| crystal | method | remark | result |
|---|---|---|---|
| I4/mcm Zr2Si(001) on I4/mmm MoSi2(001) | r2SCAN+rVV10 | - | interface separation energy 4.25 J/m^2; shortest film–substrate distance 2.58 Å; work function of Zr$_{2}$Si minus that of MoSi$_{2}$ -0.39 eV |
| Fm$\bar{3}$m NdSb(100)/Pm$\bar{3}$m RbAu(100) Schottky contact | r2SCAN+rVV10 with HSE06 band edges | this method failed a lab check: a barrier's change between two metals on one substrate; 4f levels left out | electron barrier height -0.08 eV; hole barrier height 0.26 eV |
| R-3m LaSb5O12(10-14) on P-4m2 InGaAs2(100) [zincblende (110)] | r2SCAN+rVV10 with HSE06 band edges | - | VBM of LaSb$_{5}$O$_{12}$ relative to InGaAs$_{2}$ -2.62 eV; CBM of LaSb$_{5}$O$_{12}$ relative to InGaAs$_{2}$ 1.53 eV |
| P4/nmm BiOF(001) grown on I$\bar{4}$ Cu$_{2}$ZnGeTe$_{4}$(001) | r2SCAN+rVV10 with HSE06 band edges | - | VBM of BiOF relative to Cu$_{2}$ZnGeTe$_{4}$ -2.80 eV |
| Fm$\bar{3}$m ZrC(100) on I$\bar{4}$2m Cu$_{2}$ZnSiTe$_{4}$(001) | r2SCAN+rVV10 | this method failed a lab check: work of separation | interface separation energy 0.99 J/m^2 |
| P6$_{3}$/mmc Ti$_{2}$AlN(0001) on P2/c GdTaO$_{4}$(010) | r2SCAN+rVV10 | this method failed a lab check: work of separation | interface separation energy 2.40 J/m^2 |
| Fm$\bar{3}$m Pb(100) on R$\bar{3}$m BaSiF$_{6}$(10$\bar{1}$0) | r2SCAN+rVV10 | this method failed a lab check: work of separation | interface separation energy 0.20 J/m^2 |
| Pm$\bar{3}$m FeCo(110) on P$\bar{4}$3m Cu$_{3}$TaSe$_{4}$(110) | r2SCAN+rVV10 | - | shortest film–substrate distance 2.43 Å; dipole-induced potential shift at the interface -0.94 eV |
| Ia$\bar{3}$ La$_{2}$O$_{3}$(110) on F$\bar{4}$3m InSb(110) | r2SCAN+rVV10 | - | interface separation energy 0.47 J/m^2; shortest film–substrate distance 2.10 Å; dipole-induced potential shift at the interface -1.47 eV |
| I$\bar{4}$2d CuAlTe$_{2}$(110) grown on F$\bar{4}$3m CdSe(110) | r2SCAN+rVV10 | - | VBM of CuAlTe$_{2}$ relative to CdSe 1.14 eV |
| P$\bar{3}$1m Ta$_{2}$N(10$\bar{1}$0)/Cmcm CsCuO(100) Schottky contact | r2SCAN+rVV10 with HSE06 band edges | this method failed a lab check: a barrier's change between two metals on one substrate | electron barrier height 0.53 eV; hole barrier height 1.66 eV |
| AlAs0.4375Sb0.5625/AlAs0.625Sb0.375 on InAs0.25P0.75(001) | HSE06 with spin–orbit coupling | - | CBM of AlAs$_{0.625}$Sb$_{0.375}$ relative to AlAs$_{0.4375}$Sb$_{0.5625}$ -0.124 eV; VBM of AlAs$_{0.4375}$Sb$_{0.5625}$ relative to AlAs$_{0.625}$Sb$_{0.375}$ 0.070 eV; calculated band gap E$_{g}$ of AlAs$_{0.4375}$Sb$_{0.5625}$ 1.516 eV; calculated band gap E$_{g}$ of AlAs$_{0.625}$Sb$_{0.375}$ 1.461 eV |
| Fm$\bar{3}$m Ni(111) on Fm$\bar{3}$m Pd(111) | r2SCAN+rVV10 | - | interface separation energy 4.25 J/m^2; shortest film–substrate distance 2.38 Å; work function of Ni minus that of Pd -0.22 eV |
| Ni3B on AlGaN2(0001) | r2SCAN | - | interfacial energy per unit area (γ$_{int}$) 2.11 J/m^2 |
| P$\bar{3}$1c Ti$_{6}$O(0001) on P$\bar{3}$m1 SnS$_{2}$(0001) | r2SCAN+rVV10 | this method failed a lab check: work of separation | interface separation energy 3.97 J/m^2 |
| Pm$\bar{3}$m HfRu(100)/P$\bar{4}$2$_{1}$m BaSe$_{3}$(001) Schottky contact | r2SCAN+rVV10 with HSE06 band edges | this method failed a lab check: a barrier's change between two metals on one substrate | electron barrier height 0.23 eV; hole barrier height 1.62 eV |
| Nb$_{5}$Si$_{3}$/Si(001), with interfacial Be | r2SCAN with HSE06 band edges | this method failed its lab check | electron barrier height 0.41 eV; hole barrier height 0.71 eV |
| I4/mmm TiAl$_{3}$(001) on R$\bar{3}$m YOF(0001) | r2SCAN+rVV10 | - | shortest film–substrate distance 2.06 Å; dipole-induced potential shift at the interface 1.53 eV |
| P6$_{3}$/mmc InSe(0001) on Pnma SrY$_{2}$O$_{4}$(001) | r2SCAN+rVV10 | - | interface separation energy 0.39 J/m^2; shortest film–substrate distance 2.95 Å; dipole-induced potential shift at the interface -0.03 eV |
| β-(Al$_{x}$Ga$_{1-x}$)$_{2}$O$_{3}$ (x = 0.625)/β-(Al$_{x}$Ga$_{1-x}$)$_{2}$O$_{3}$ (x = 0.375) heterostructure (substrate: β-Al$_{0.75}$Ga$_{1.25}$O$_{3}$($\bar{2}$01)) | a dielectric-dependent hybrid with spin–orbit coupling | this method failed a lab check: barrier for holes | VBM of β-Al$_{1.25}$Ga$_{0.75}$O$_{3}$ relative to β-Al$_{0.75}$Ga$_{1.25}$O$_{3}$ -0.155 eV |
| R$\bar{3}$m Bi$_{4}$Se$_{3}$(0001)/Pnma YScO$_{3}$(110) Schottky contact | r2SCAN+rVV10 with HSE06 band edges | this method failed a lab check: a barrier's change between two metals on one substrate | electron barrier height 4.01 eV; hole barrier height 2.29 eV |
| Im$\bar{3}$m W(110)/Pnma TaVO$_{5}$(100) Schottky contact | r2SCAN+rVV10 with HSE06 band edges | this method failed a lab check: a barrier's change between two metals on one substrate | electron barrier height 0.16 eV; hole barrier height 3.34 eV |
| Imm2 Cu2SnTe3(010) on Fd-3m Lu2Sn2O7(110) | r2SCAN+rVV10 with HSE06 band edges | this method failed a lab check: a barrier's change between two metals on one substrate | electron barrier height 1.44 eV; hole barrier height 3.01 eV |
| Im-3m Cr(100) on Fm-3m SrPo(100) | r2SCAN+rVV10 with HSE06 band edges | this method failed a lab check: a barrier's change between two metals on one substrate | electron barrier height 0.15 eV; hole barrier height 1.34 eV |